We ran PET-MAD-S 1.6 (machine-learned potential) on an Ag5Te2Se(0 1 0) slab (C2/c, no. 15) (t_film = 13.4 Å) and found that its γ_surf is 0.24 J m-2. When the (1 0 0) surface plane of Co-Pt-Ni compound Co3Pt4Ni (I4/mmm, no. 139) (t_film = 9.4 Å) is calculated with HISS (remark: doubtful: it includes the strain energy of another functional's geometry), the γ_surf is 1.71 J m-2. We ran HSE12s on the (110) surface of CoPtCuAl5 (P4mm) (4.0 Å film) (remark: doubtful: it includes the strain energy of another functional's geometry) and found that its γ_surf is 1.28 J m-2. We ran PET-OMAD-S (machine-learned potential) on a Cd3HgSeTe3(0 1 0) slab (Cm, no. 8) (t_film = 4.5 Å) and found that its γ_surf is 0.20 J m-2.